First-principles data

third transition state (TS3) in the mechanism by which H₃PO₄ breaks the Si–O bond of Si(OSiH₃)₂(OH)-OH (a cluster representing SiO₂) in water, 3 further explicit waters, etchant at 1 mol/L, associative path; at this point: Si-O breaks
functional: ωB97M-V/SMD//B3LYP-D4
Si-O Wiberg bond order (bond to the leaving group): 0.19
IAO-derived charge of the silicon center: 1.91 e
IAO atomic charge on the departing O atom: -0.75 e

intermediate in the aqueous cleavage of the Si-O bond of Si(OSiH3)2F-OSiH3 (a cluster model of SiO2) by HF2⁻ with NH4⁺, 3 further explicit waters, etchant at 1 mol/L, its parts already together, associative path; at this point: adduct
functional: ωB97M-V/SMD//B3LYP-D4
Si-O Wiberg bond order (bond to the leaving group): 0.70
IAO-derived charge of the silicon center: 1.93 e
IAO atomic charge on the departing O atom: -1.01 e